Ba2 In1 Se5 Tb1 (space group #36)
functional: r²SCAN+rVV10
calculated density: 5.85 g/cc
E_hull (compound itself excluded from the hull): -10 meV per atom